Calculated properties

Task: estimate the r²SCAN+rVV10 result for MeOH adsorbed on GaN(0001), with OH on three in four of the top Ga atoms and H2O on the rest (undissociated, 0.95 molecules/nm²) (remark: the slab has an unscreened polarization field; the surface is metastable, as it has a lower form).
Answer: net QTAIM charge of the adsorbate 0.00 e and VL shift upon adsorption -0.37 eV

Task: estimate the rev-vdW-DF2 result for CH$_{3}$CH(CH$_{3}$)CH$_{2}$C(CH$_{3}$)CH$_{3}$ on the (0001) surface of ruthenium.
Answer: net atoms-in-molecules (AIM) charge of the adsorbate -0.20 e, work function shift on adsorption at 1 adsorbate per 1.02 nm² -0.97 eV and largest harmonic frequency of the adsorbed species 3045 1/cm

Q: What does rev-vdW-DF2 give for Co(PF$_{3}$)$_{3}$ on Al/Co-terminated CoAl(110) (remark: some starts fell apart, so it may be short-lived)?
A: The net atoms-in-molecules (AIM) charge of the adsorbate is -1.05 e, the work function shift on adsorption at 1 adsorbate per 1.6 nm² is 0.38 eV and the largest harmonic frequency of the adsorbed species is 848 1/cm.

Task: estimate the rev-vdW-DF2 result for an AlClF adsorbate on γ-phase TiAl(110) with Al termination.
Answer: net atoms-in-molecules (AIM) charge of the adsorbate -0.75 e, work function shift on adsorption at 1 adsorbate per 1.37 nm² 0.43 eV and largest harmonic frequency of the adsorbed species 502 1/cm

Task: estimate the rev-vdW-DF2 result for CH2CHC(O)CCHC on the (110) surface of molybdenum.
Answer: net atoms-in-molecules (AIM) charge of the adsorbate -2.64 e, work function shift on adsorption at 1 adsorbate per 1.12 nm² -0.33 eV and largest harmonic frequency of the adsorbed species 3050 1/cm

Task: estimate the r²SCAN+rVV10 result for W(CO)$_{6}$ on amorphous SiO$_{2}$ with 4.1 Si-CH$_{3}$ groups/nm² (undissociated, 0.69 molecules/nm²) (remark: one small patch, and a learned potential made the glass).
Answer: net QTAIM charge of the adsorbate -0.02 e and VL shift upon adsorption 0.19 eV

Q: What does rev-vdW-DF2 give for CCO on O-precovered Rh(211) (16.9 O/nm²) (slab area 1.07 × 10⁻¹⁴ cm² per cell) (remark: the surface itself rearranges; the layer rearranges into a lower form than its reference; may include a further rebuilding of the surface; the layer is metastable)?
A: The net atoms-in-molecules (AIM) charge of the adsorbate is -0.20 e, the adsorbate-induced work function change is -0.06 eV and the largest harmonic frequency of the adsorbed species is 2081 1/cm.

Q: What does rev-vdW-DF2 give for CHCHCHCHC(C)O on the (211) surface of iridium?
A: The net atoms-in-molecules (AIM) charge of the adsorbate is -0.75 e, the work function shift on adsorption at 1 adsorbate per 1.09 nm² is -0.28 eV and the largest harmonic frequency of the adsorbed species is 3045 1/cm.

Task: estimate the r²SCAN+rVV10 result for O$_{3}$ on the OH/H-terminated Si$_{0.5}$Ge$_{0.5}$(100) surface (OH on each dimer's Si, H on its Ge, on alternate sides of the row) (undissociated, 0.82 molecules/nm²) (remark: the gap nearly closes, so it's sensitive to the cell and method; one random arrangement of the alloy; at best metastable, as a reacted form is lower in r2SCAN+rVV10; a bond of the surface opens; some Bader basins are ill defined).
Answer: net QTAIM charge of the adsorbate -1.68 e

Task: estimate the r²SCAN+rVV10 result for H atom adsorbed on bare NiAl(110) (adsorbate density 1.08 nm^-2).
Answer: net QTAIM charge of the adsorbate -0.45 e, work function shift upon adsorption -0.06 eV and unsigned net spin moment of the adsorbate by Hirshfeld population analysis 0.00 μB

Q: What does rev-vdW-DF2 give for Cp adsorbed on N/Ti-terminated TiN(100)?
A: The net atoms-in-molecules (AIM) charge of the adsorbate is -0.58 e, the work function shift on adsorption at 1 adsorbate per 1.07 nm² is 0.47 eV and the largest harmonic frequency of the adsorbed species is 3127 1/cm.

Q: What does rev-vdW-DF2 give for CH$_{3}$CH(CH$_{2}$)CH$_{3}$(ads) on Al$_{3}$Ti(110) with Al termination?
A: The net atoms-in-molecules (AIM) charge of the adsorbate is -0.72 e, the work function shift on adsorption at 1 adsorbate per 1.4 nm² is 0.02 eV and the largest harmonic frequency of the adsorbed species is 3002 1/cm.

Task: estimate the r²SCAN+rVV10 result for H$_{2}$S adsorbate on a clean TiO$_{2}$(001) substrate (anatase phase) (undissociated, 0.78 molecules/nm²) (remark: the real surface's reconstruction is left out; at best metastable, as a reacted form is lower in r2SCAN+rVV10; a bond of the surface opens).
Answer: net QTAIM charge of the adsorbate 0.12 e and VL shift upon adsorption -0.02 eV

Task: estimate the rev-vdW-DF2 result for SiH$_{2}$Cl(ads) on NiSi$_{2}$(111) with Si termination.
Answer: net atoms-in-molecules (AIM) charge of the adsorbate -0.02 e, work function shift on adsorption at 1 adsorbate per 1.15 nm² 0.14 eV and largest harmonic frequency of the adsorbed species 2148 1/cm

Q: What does r²SCAN+rVV10 give for InMe3 adsorbed on hydroxylated monoclinic ZrO2(-111), with 4.5 bridging OH per nm² (coverage 0.75 per nm², intact) (remark: a bond of the surface opens)?
A: The net QTAIM charge of the adsorbate is -0.01 e and the VL shift upon adsorption is 0.29 eV.

Task: estimate the r²SCAN+rVV10 result for TiCl$_{4}$ on fluorinated m-HfO$_{2}$(001) (7.6 bridging F/nm²) (undissociated, 0.95 molecules/nm²) (remark: one of several forms of this termination; the surface is metastable, as it has a lower form).
Answer: net QTAIM charge of the adsorbate -0.04 e and VL shift upon adsorption 0.33 eV

Q: What does rev-vdW-DF2 give for Ir(CH$_{2}$CHCH$_{2}$)(CO) on Al/Ir-terminated IrAl(110)?
A: The net atoms-in-molecules (AIM) charge of the adsorbate is -0.86 e, the work function shift on adsorption at 1 adsorbate per 1.02 nm² is -0.50 eV and the largest harmonic frequency of the adsorbed species is 3121 1/cm.

Q: What does rev-vdW-DF2 give for Si$_{2}$H$_{6}$ on Si-terminated tetragonal MoSi$_{2}$(112) with 12.1 preadsorbed O atoms per nm² (slab area 1.24 × 10⁻¹⁴ cm² per cell) (remark: the surface itself rearranges; the layer has a lower arrangement that the search missed; may include a further rebuilding of the surface)?
A: The net atoms-in-molecules (AIM) charge of the adsorbate is 0.07 e, the adsorbate-induced work function change is -0.67 eV and the largest harmonic frequency of the adsorbed species is 2192 1/cm.

Q: What does r²SCAN+rVV10 give for EtCOOH adsorbed on hydroxylated α-Al2O3(0001), with 15.3 bridging OH per nm² (undissociated, 0.73 molecules/nm²)?
A: The net QTAIM charge of the adsorbate is -0.06 e and the VL shift upon adsorption is 0.00 eV.

Q: What does rev-vdW-DF2 give for TiF on the Si-terminated C49-TiSi$_{2}$(021) surface (a < c < b)?
A: The net atoms-in-molecules (AIM) charge of the adsorbate is 0.70 e, the work function shift on adsorption at 1 adsorbate per 1.36 nm² is 0.25 eV and the largest harmonic frequency of the adsorbed species is 686 1/cm.

Task: estimate the rev-vdW-DF2 result for CCHNC on Co/Si-terminated CoSi(100).
Answer: net atoms-in-molecules (AIM) charge of the adsorbate -1.42 e, work function shift on adsorption at 1 adsorbate per 1.17 nm² 0.00 eV and largest harmonic frequency of the adsorbed species 3068 1/cm

Q: What does rev-vdW-DF2 give for CH3 adsorbed on Al-terminated θ-CuAl2(001) precovered with 2.2 acac per nm² (1.83 nm² cell, acac: acetylacetonate) (remark: the surface itself rearranges; the layer rearranges into a higher form than its reference, and a lower one may exist; the layer has a lower arrangement that the search missed)?
A: The net atoms-in-molecules (AIM) charge of the adsorbate is -0.71 e, the adsorbate-induced work function change is -0.17 eV and the largest harmonic frequency of the adsorbed species is 3009 1/cm.

Task: estimate the r²SCAN+rVV10 result for BiMe3 adsorbed on bare Cu(111) (undissociated, 1.14 molecules/nm²).
Answer: net QTAIM charge of the adsorbate 0.26 e and work function shift upon adsorption -1.10 eV

Q: What does r²SCAN+rVV10 give for NO on substrate-free graphene (undissociated, 0.77 molecules/nm²)?
A: The net QTAIM charge of the adsorbate is -0.03 e, the work function shift upon adsorption is 0.05 eV and the unsigned net spin moment of the adsorbate by Hirshfeld population analysis is 0.99 μB.